We ran RPBE ΔSCF on r²SCAN+rVV10 geometries on a surface Co atom (bonded to 9 Co, and to Cl of the adsorbate; level with the adsorbate-free surface's top heavy atom; one of 8 alike) beside reacted WCl6 (split into Cl4W (on Co) and 2 × Cl (on Co)) on clean (0001) surface of cobalt (at a coverage of 1.19/nm²) (remark: its lab check passed, but had no case like this; other products may be lower; about the mean of a spin-split line) and found that its XPS chemical shift of Co 2p3/2 from the substrate component is -0.25 eV.